Computed values

* disordered RuO2 on Ru(0001) with an OH density of 3.8 nm⁻² (ruthenium native-oxide model), reaction [C6H6N]* + Ru(tmm)(CO)3 → [C6H6N]Ru(tmm)(CO)2* + CO (Ru(tmm)(CO)3 = tricarbonyl(trimethylenemethane)ruthenium) at a full inhibitor layer of aniline (bound by aniline + OH* → C6H6N* + H2O; 3.8 per nm²), 1.57 nm² supercell, gas pressure 10 Pa: transition-state theory on r2SCAN+rVV10 (remark: not checked against measurements; from a constrained structure, not a true saddle; one patch of a glass that a learned potential made; with estimated vibrations) Ea(from adsorbed state, 250 °C) in the Arrhenius rate law 3.41 eV, log10 of the prefactor of the reaction from the adsorbed state in s⁻¹ at 250 °C 12.4, base-10 logarithm of the unimolecular rate constant from the adsorbed state in s⁻¹ at 250 °C -20.4, decadic logarithm of the reaction probability per incident molecule at 250 °C -33.9
* amorphous indium zinc oxide with an atomic In:Zn ratio of 1:3, Zn atom (bonded to 4 O; 3.40 Å from the defect) at interstitial H (charge -1; as a hydroxyl; nearest metals Zn at 2.4 Å, Zn at 2.4 Å, In at 2.5 Å, In at 2.6 Å and Zn at 3.4 Å): HSE06 on r2SCAN geometries (remark: such values missed their lab check; a learned potential made the glass; it may ionize in a larger cell; metals trap two of the electrons, and in HSE06 such forms are almost never as stable as charge +1) C_Q(⁶⁷Zn) -24.2 MHz
* interstitial C at the (211) twin boundary in θ-CuAl2, one segregated atom for every 0.74 nm² of boundary: r2SCAN (remark: not checked against measurements) Rice-Wang ΔW_sep per solute, no solute migration to a better surface site after cleavage (< 0 embrittling) -0.11 eV, change in work of separation per unit area (solute left in its as-cleaved position) -0.02 J m-2, free surface segregation energy of an interstitial solute relative to bulk CuAl2, solute left in place on cleaving (< 0 when bound) -0.31 eV
* amorphous indium gallium zinc oxide with an atomic ratio of In:Ga:Zn = 10:1:1, Zn atom (bonded to 4 O; to 5 O without the defect; 3.96 Å from the defect) at an O vacancy (charge 0; the missing O was bonded to 2 In and 1 Ga; nearest metals In at 1.7 Å, In at 1.8 Å, Ga at 2.2 Å, In at 3.6 Å and Zn at 3.8 Å): r2SCAN (remark: not checked against measurements; a learned potential made the glass; it may ionize in a larger cell; with the core hole its sign may differ) initial-state chemical shift of the Zn 1s binding energy from its mean in the defect-free film -0.33 eV, Zn 1s binding energy shift in the initial-state approximation, relative to the same atom without the defect 0.16 eV